Simulation summary

Task: estimate the harmonic transition-state theory on optB88-vdW//rev-vdW-DF2 result for the reaction CN* → C* + N* on Ir(111) precovered with 7.8 CH per nm² (surface cell area 1.03 nm²) (remark: the same calculation in rev-vdW-DF2 missed its lab check on clean surfaces' barriers; the barrier may be too high, as the path starts above the reactants' lowest state).
Answer: log10 of the forward rate coefficient in s⁻¹ at 200 °C -21.8, log10 of the forward rate coefficient in s⁻¹ at 300 °C -15.9, log10 of the forward rate coefficient in s⁻¹ at 400 °C -11.7 and log10 of the backward rate constant in site⁻¹ s⁻¹ at 300 °C and unit coverages -2.7

Q: What does harmonic transition-state theory on r²SCAN+rVV10//rev-vdW-DF2 give for the reaction C2H2* → CHC* + H* on Ni-terminated δ-Ni2Si(100) (axes b < a < c) (remark: the same calculation in rev-vdW-DF2 missed its lab check on barriers)?
A: The log10 of the forward rate coefficient in s⁻¹ at 200 °C is 3.2, the log10 of the forward rate coefficient in s⁻¹ at 300 °C is 5.1, the log10 of the forward rate coefficient in s⁻¹ at 400 °C is 6.4, the log10 of the backward rate constant in site⁻¹ s⁻¹ at 300 °C and unit coverages is 7.8 and the common logarithm of the reaction probability per molecule striking the surface from the gas at 300 °C is 0.0.

Task: estimate the harmonic transition-state theory on rev-vdW-DF2 result for breakdown of RhCl(PF3)* into RhCl* and PF3* on an Rh(111) surface carrying a preadsorbed I layer of 4.0 atoms per nm² (surface cell area 1.01 nm²) (remark: this method missed its lab check on clean surfaces' barriers; the barrier may be too high, as the path starts above the reactants' lowest state).
Answer: log10 of the forward rate coefficient in s⁻¹ at 200 °C 0.2, log10 of the forward rate coefficient in s⁻¹ at 300 °C 2.3, log10 of the forward rate coefficient in s⁻¹ at 400 °C 3.7 and log10 of the backward rate constant in site⁻¹ s⁻¹ at 300 °C and unit coverages 0.9

Task: estimate the harmonic transition-state theory on rev-vdW-DF2 result for the reaction Ru(C2H5)Cp(CO)2* + H* → RuCp(CO)2* + C2H6* on Ru(0001) precovered with 7.5 H per nm² (1.59 nm² cell) (remark: this method missed its lab check on clean surfaces' barriers; the path may rise further; only an estimate, as no saddle converged; may be too fast, as any rise to the separated fragments isn't counted).
Answer: common logarithm of the rate constant of the forward reaction in s⁻¹ per site, at 200 °C and unit coverages 1.5, common logarithm of the rate constant of the forward reaction in s⁻¹ per site, at 300 °C and unit coverages 3.6 and common logarithm of the rate constant of the forward reaction in s⁻¹ per site, at 400 °C and unit coverages 5.1

Task: estimate the harmonic transition-state theory on rev-vdW-DF2 result for the reaction CH3CCCCH3* → CH3CCCCH2* + H* on Mo(110) (remark: this method missed its lab check on barriers).
Answer: log10 of the forward rate coefficient in s⁻¹ at 200 °C 7.8, log10 of the forward rate coefficient in s⁻¹ at 300 °C 8.7, log10 of the forward rate coefficient in s⁻¹ at 400 °C 9.3 and log10 of the backward rate constant in site⁻¹ s⁻¹ at 300 °C and unit coverages 6.9

Q: What does harmonic transition-state theory on optB88-vdW//rev-vdW-DF2 give for the dissociation of adsorbed HF into adsorbed F and H on Al-terminated Al3Ta(110) (remark: the same calculation in rev-vdW-DF2 missed its lab check on barriers)?
A: The log10 of the forward rate coefficient in s⁻¹ at 200 °C is 11.4, the log10 of the forward rate coefficient in s⁻¹ at 300 °C is 11.4, the log10 of the forward rate coefficient in s⁻¹ at 400 °C is 11.4, the log10 of the backward rate constant in site⁻¹ s⁻¹ at 300 °C and unit coverages is -0.1 and the common logarithm of the reaction probability per molecule striking the surface from the gas at 300 °C is -0.2.

Task: estimate the harmonic transition-state theory on RPBE//rev-vdW-DF2 result for the reaction SiHBr2* → SiHBr* + Br* on Si-terminated C49-TiSi2(021) (axes a < c < b) (remark: the surface itself rearranges; no saddle, as the path falls straight to the products).
Answer: log10 of the forward rate coefficient in s⁻¹ at 200 °C 6.1, log10 of the forward rate coefficient in s⁻¹ at 300 °C 7.1, log10 of the forward rate coefficient in s⁻¹ at 400 °C 7.9 and log10 of the backward rate constant in site⁻¹ s⁻¹ at 300 °C and unit coverages 2.5

Q: What does harmonic transition-state theory on rev-vdW-DF2 give for cyclo[C(CH2CH3)(SiCl)CHCHCHCH]* → cyclo[C(CH2CH3)(Si)CHCHCHCH]* + Cl* on Ru/Si-terminated CsCl-type RuSi(110) (remark: this method missed its lab check on barriers)?
A: The log10 of the forward rate coefficient in s⁻¹ at 200 °C is 3.7, the log10 of the forward rate coefficient in s⁻¹ at 300 °C is 5.3, the log10 of the forward rate coefficient in s⁻¹ at 400 °C is 6.4 and the log10 of the backward rate constant in site⁻¹ s⁻¹ at 300 °C and unit coverages is 10.7.

Q: What does harmonic transition-state theory on optB88-vdW//rev-vdW-DF2 give for the reaction Ir(acac)(CO)2* → Ir(CH3C(O)CHC(CH2)O)(CO)2* + H* on Al/Ir-terminated IrAl(110) (acac: acetylacetonate) (remark: the same calculation in rev-vdW-DF2 missed its lab check on barriers)?
A: The log10 of the forward rate coefficient in s⁻¹ at 200 °C is 4.5, the log10 of the forward rate coefficient in s⁻¹ at 300 °C is 5.7, the log10 of the forward rate coefficient in s⁻¹ at 400 °C is 6.6, the log10 of the backward rate constant in site⁻¹ s⁻¹ at 300 °C and unit coverages is 1.3 and the common logarithm of the reaction probability per molecule striking the surface from the gas at 300 °C is 0.0.

Task: estimate the harmonic transition-state theory on r²SCAN+rVV10//rev-vdW-DF2 result for Sc(C2H4)I2* dissociation into ScI2* and C2H4* on the Al/Sc-terminated Al3Sc(111) surface (remark: the same calculation in rev-vdW-DF2 missed its lab check on barriers).
Answer: log10 of the forward rate coefficient in s⁻¹ at 200 °C 7.7, log10 of the forward rate coefficient in s⁻¹ at 300 °C 8.9, log10 of the forward rate coefficient in s⁻¹ at 400 °C 9.8 and log10 of the backward rate constant in site⁻¹ s⁻¹ at 300 °C and unit coverages 9.1

Task: estimate the harmonic transition-state theory on RPBE//rev-vdW-DF2 result for the reaction CH3C(CH)CH3* → CH3C(C)CH3* + H* on Al-terminated γ-TiAl(110).
Answer: log10 of the forward rate coefficient in s⁻¹ at 200 °C 10.2, log10 of the forward rate coefficient in s⁻¹ at 300 °C 10.9, log10 of the forward rate coefficient in s⁻¹ at 400 °C 11.3 and log10 of the backward rate constant in site⁻¹ s⁻¹ at 300 °C and unit coverages 6.1

Task: estimate the harmonic transition-state theory on rev-vdW-DF2 result for CH3C(CH2)(CH3)N* → CH3C(CH2)CH3* + N* on the Mo/Si-terminated (110) surface of tetragonal MoSi2 (remark: this method missed its lab check on barriers).
Answer: log10 of the forward rate coefficient in s⁻¹ at 200 °C 7.8, log10 of the forward rate coefficient in s⁻¹ at 300 °C 8.8, log10 of the forward rate coefficient in s⁻¹ at 400 °C 9.5 and log10 of the backward rate constant in site⁻¹ s⁻¹ at 300 °C and unit coverages 5.7

Task: estimate the harmonic transition-state theory on rev-vdW-DF2 result for the elementary step MoOBr3* + * → MoBr3* + O* on Mo3Si(110) with Si termination (remark: this method missed its lab check on barriers).
Answer: log10 of the forward rate coefficient in s⁻¹ at 200 °C 4.5, log10 of the forward rate coefficient in s⁻¹ at 300 °C 6.1, log10 of the forward rate coefficient in s⁻¹ at 400 °C 7.2 and log10 of the backward rate constant in site⁻¹ s⁻¹ at 300 °C and unit coverages 4.4

Task: estimate the harmonic transition-state theory on optB88-vdW//rev-vdW-DF2 result for the reaction Mo(N(CH3)2)4(NH)* → Mo(N(CH3)2)3(NH)* + N(CH3)2* on Mo/N-terminated β-Mo2N(001) (remark: the same calculation in rev-vdW-DF2 missed its lab check on barriers).
Answer: log10 of the forward rate coefficient in s⁻¹ at 200 °C 10.0, log10 of the forward rate coefficient in s⁻¹ at 300 °C 10.6, log10 of the forward rate coefficient in s⁻¹ at 400 °C 11.0 and log10 of the backward rate constant in site⁻¹ s⁻¹ at 300 °C and unit coverages 0.3

Task: estimate the harmonic transition-state theory on rev-vdW-DF2 result for the H-transfer step from adsorbed CH3CH2CH3 to the Cu(111) surface, CH3CH2CH3* → CH3CH2CH2* + H* (remark: this method missed its lab check on barriers).
Answer: log10 of the forward rate coefficient in s⁻¹ at 200 °C -2.5, log10 of the forward rate coefficient in s⁻¹ at 300 °C 0.0, log10 of the forward rate coefficient in s⁻¹ at 400 °C 1.8, log10 of the backward rate constant in site⁻¹ s⁻¹ at 300 °C and unit coverages 8.1 and common logarithm of the reaction probability per molecule striking the surface from the gas at 300 °C -12.5

Task: estimate the harmonic transition-state theory on r²SCAN+rVV10//rev-vdW-DF2 result for the elementary step cyclo[CH(SiI2)CHCHCHCH]* → C5H5* + SiI2* on TiSi(210) (Si termination, cell axes b < c < a) (remark: the same calculation in rev-vdW-DF2 missed its lab check on barriers; close to its periodic image, so may depend on the cell's size; the saddle is mainly another motion than the bond's breaking; further bonds break past the saddle).
Answer: log10 of the forward rate coefficient in s⁻¹ at 200 °C 9.6, log10 of the forward rate coefficient in s⁻¹ at 300 °C 10.2 and log10 of the forward rate coefficient in s⁻¹ at 400 °C 10.6

Q: What does harmonic transition-state theory on r²SCAN+rVV10//rev-vdW-DF2 give for C2 dissociation (C2* → 2 C*) on the mixed Co/Si termination of CoSi2(110) (remark: the same calculation in rev-vdW-DF2 missed its lab check on barriers; the surface itself rearranges)?
A: The log10 of the forward rate coefficient in s⁻¹ at 200 °C is -6.2, the log10 of the forward rate coefficient in s⁻¹ at 300 °C is -2.8, the log10 of the forward rate coefficient in s⁻¹ at 400 °C is -0.5 and the log10 of the backward rate constant in site⁻¹ s⁻¹ at 300 °C and unit coverages is 1.7.

Q: What does harmonic transition-state theory on rev-vdW-DF2 give for the reaction Ti(N(CH3)2)2(NH2)Cl2* → Ti(N(CH3)2)2(NH)Cl2* + H* on N/Ti-terminated TiN(100) (remark: this method missed its lab check on barriers)?
A: The log10 of the forward rate coefficient in s⁻¹ at 200 °C is 2.0, the log10 of the forward rate coefficient in s⁻¹ at 300 °C is 3.9, the log10 of the forward rate coefficient in s⁻¹ at 400 °C is 5.2 and the log10 of the backward rate constant in site⁻¹ s⁻¹ at 300 °C and unit coverages is 7.2.

Task: estimate the harmonic transition-state theory on r²SCAN+rVV10//rev-vdW-DF2 result for HCN(ads) → CH(ads) + N(ads) on NiAl(110) with mixed Al/Ni termination (remark: the same calculation in rev-vdW-DF2 missed its lab check on barriers).
Answer: log10 of the forward rate coefficient in s⁻¹ at 200 °C -2.2, log10 of the forward rate coefficient in s⁻¹ at 300 °C 0.4, log10 of the forward rate coefficient in s⁻¹ at 400 °C 2.3, log10 of the backward rate constant in site⁻¹ s⁻¹ at 300 °C and unit coverages -1.0 and common logarithm of the reaction probability per molecule striking the surface from the gas at 300 °C -3.4

Q: What does harmonic transition-state theory on rev-vdW-DF2 give for H transfer from adsorbed cyclo[CCH2CHCHCHCH2CH2CH] to the Si-terminated IrSi(011) surface (indexed with b < a < c) to form adsorbed cyclo[CCHCH2CH2CHCHCHCH] (remark: this method missed its lab check on barriers)?
A: The log10 of the forward rate coefficient in s⁻¹ at 200 °C is 8.5, the log10 of the forward rate coefficient in s⁻¹ at 300 °C is 9.4, the log10 of the forward rate coefficient in s⁻¹ at 400 °C is 10.0 and the log10 of the backward rate constant in site⁻¹ s⁻¹ at 300 °C and unit coverages is 8.8.

Task: estimate the harmonic transition-state theory on r²SCAN+rVV10//rev-vdW-DF2 result for H loss from CH2NH* to give CHNH* and H* on the Si-terminated (210) facet of HfSi (axis convention b < c < a) (remark: the same calculation in rev-vdW-DF2 missed its lab check on barriers).
Answer: log10 of the forward rate coefficient in s⁻¹ at 200 °C 6.7, log10 of the forward rate coefficient in s⁻¹ at 300 °C 7.9, log10 of the forward rate coefficient in s⁻¹ at 400 °C 8.7, log10 of the backward rate constant in site⁻¹ s⁻¹ at 300 °C and unit coverages 8.8 and common logarithm of the reaction probability per molecule striking the surface from the gas at 300 °C 0.0